At the DFT-r2SCAN level, an O atom (bonded to 3 In; to 4 In without the defect; 3.08 Å from the defect) at an O vacancy holding one H (charge -1; as H on metal; the missing O was bonded to 2 In, 1 Ga and 1 Zn; nearest metals In at 1.7 Å, Ga at 1.8 Å, Zn at 2.3 Å, In at 2.5 Å and Zn at 3.8 Å) in amorphous phase of In-Ga-Zn-O with 4:1:1 cation stoichiometry (remark: such values missed their lab check; a learned potential made the glass; metals trap two of the electrons, and in HSE06 such forms are almost never as stable as charge +1) shows a ¹⁷O NMR quadrupolar coupling parameter C_Q of 1.79 MHz and an EFG tensor asymmetry of 0.29.
At the DD-PBE0 on HSE06 geometries level, a N–Cl defect pair (N_i–Cl_C) in 4H-SiC (4H, charge state -1, S = 1/2, hexagonal C site, approximately Cs symmetry) shows a summed spin population Σρ(C) of 0.37 electrons, a summed spin population Σρ(Cl) of 0.01 electrons, a summed spin population Σρ(N) of 0.01 electrons and a summed spin population Σρ(Si) of 0.61 electrons.
At the RPBE on r²SCAN geometries level, V-for-W substitution in amorphous W4N (averaged over sites) (remark: not checked against measurements; a learned potential made the glass; some hops differ from the host atom's; sites were chosen for an easy hop of the host's atom) shows a binding energy to a neighboring W vacancy (positive = attractive) of -0.08 eV and a relative activation energy for vacancy hopping vs W (barrier difference less binding) of -0.04 eV.
According to PBEsol ΔSCF on r²SCAN+rVV10 geometries, an S atom (bonded to C, and to Hf of the surface) of intact adsorbed COS on hydroxylated monoclinic HfO2(-111), with 2.3 terminal OH and 2.3 bridging OH per nm² (coverage 0.76 per nm²) (remark: its lab check passed, but had no case like this; at best metastable, as a reacted form is lower) has a binding energy E_b of the sulfur 2p3/2 level with respect to the vacuum level of the surface without adsorbates (calibrated to one measured line) of 167.27 eV.
At the DFT-HSE06 level, a Si dangling bond (backed by three C) with added OH near the interface of nitrided SiO2 on the polar faces of 4H-SiC (interface 1, nitrided SiO2 against the Si face ((0001)) of 4H-SiC, 0.7 Å into the 4H-SiC) (remark: one site in one model; the site was built around H, so may be tight; a lower structure may be missing; its depth differs with its charge; not checked against measurements) shows a binding energy (positive if bound) relative to a free OH radical, charge 0 before and after of 5.33 eV, a binding energy (positive if bound) relative to a free OH radical (Fermi level at the VBM of 4H-SiC) of 3.79 eV, a binding energy (positive if bound) relative to a free OH radical (Fermi level at mid-gap of 4H-SiC) of 5.33 eV and a binding energy (positive if bound) relative to a free OH radical (Fermi level at the CBM of 4H-SiC) of 5.03 eV.
At the LAK on r²SCAN geometries level, an O atom (bonded to 3 In at 2.05 to 2.10 Å) in amorphous indium gallium oxide with an atomic In:Ga ratio of 2:1 (quenched, defect-free, sample ID 6) (remark: such values missed their lab check; a learned potential made the glass) shows a ¹⁷O NMR quadrupolar coupling parameter C_Q of 3.86 MHz.
According to LAK on r²SCAN geometries, an O atom (bonded to 1 In and 2 Ga at 1.84 to 2.16 Å) (the lower in coupling of 2 such) in amorphous indium gallium oxide with an atomic In:Ga ratio of 1:2 (quenched, defect-free, sample ID 5) (remark: such values missed their lab check; a learned potential made the glass) has a ¹⁷O NMR quadrupolar coupling parameter C_Q of 3.57 MHz.
At the LAK on r²SCAN geometries level, an O atom (bonded to 3 In and 1 Ga; 3.00 Å from the defect) at an O vacancy holding two H (charge +2; as one H on metal and a hydroxyl; the missing O was bonded to 2 In and 2 Ga; nearest metals Ga at 1.8 Å, In at 2.4 Å, Ga at 2.4 Å, In at 2.4 Å and Ga at 3.4 Å) in amorphous In-Ga oxide (In:Ga = 3:1) (remark: such values missed their lab check; a learned potential made the glass) shows a ¹⁷O NMR quadrupolar coupling parameter C_Q of -3.25 MHz.